Simulation summary

crystal & space group & functional & volume [Å³/atom] \\
\hline
La2CoIr3 & R-3m, No. 166 & DFT-r2SCAN & 18.2 \\
ZnCdAs2O7 & P1, No. 1 & DFT-r2SCAN & 12.7 \\